## CdAlSbS (space group R3m), neutral S vacancy, S-rich
r2SCAN meta-GGA results
E_f: 3.5 eV

## CuHg2InSe4 (space group I-42m), neutral Se vacancy, Se-rich
r²SCAN+rVV10 results
E_f: 1.9 eV

## BaNd2CoO5 (space group Immm), neutral O vacancy, O-rich
r²SCAN+U results
E_f: 5.5 eV

## Ga3Pd2La (space group No. 191), neutral V_Pd, Pd-rich regime
r2SCAN meta-GGA results
E_f: 1.4 eV

## RbHf2N3 (space group I4/mmm), neutral N vacancy, N-rich
r2SCAN meta-GGA results
E_f: 4.3 eV

## double perovskite ScBa2SbO6, neutral V_Sb, Sb-rich regime
r²SCAN+rVV10 results
E_f: 12.1 eV

## W3AlO8 (space group No. 2), neutral V_Al, Al-rich regime
r²SCAN+U results
E_f: 5.6 eV

## Ga2AgAsSe2 (space group No. 119), neutral V_Se, Se-rich regime
r2SCAN meta-GGA results
E_f: 2.3 eV

## Sr3Ga2O6 (space group I4/mmm), neutral O vacancy, O-rich
r2SCAN meta-GGA results
E_f: 4.7 eV

## Ag2MgGeTe4 (space group I-42m), neutral Ag vacancy, Ag-rich
r2SCAN meta-GGA results
E_f: 0.4 eV

## InYS3 (space group No. 11), neutral V_In, In-rich regime
r2SCAN meta-GGA results
E_f: 4.8 eV

## Na3SbTe3 (space group No. 198), neutral V_Sb, Sb-rich regime
r²SCAN+rVV10 results
E_f: 1.6 eV